Task: estimate the ωB97M-V/SMD//B3LYP-D4 with no outer waters result for aqueous [Rh(NH3)5(H2O)]³⁺ (octahedral, singlet).
Answer: energy of the highest occupied molecular orbital -11.217 eV, energy of the lowest unoccupied molecular orbital (which may be diffuse) 0.305 eV, ΔG_solv (implicit solvent) -1834.8 kJ/mol and dipole moment about the center of mass 2.21 D

Task: estimate the ωB97M-V/SMD//B3LYP-D4 with no outer waters result for the aqueous [Ge(C4H3O5)(OH)3]²⁻ ion (trigonal bipyramidal, singlet, ligand bound by 1 alcohol O and 1 carboxyl O; ligand, in any protonation state: L-malate).
Answer: energy of the highest occupied molecular orbital -9.545 eV, energy of the lowest unoccupied molecular orbital (which may be diffuse) 0.842 eV, ΔG_solv (implicit solvent) -790.9 kJ/mol and dipole moment about the center of mass 8.78 D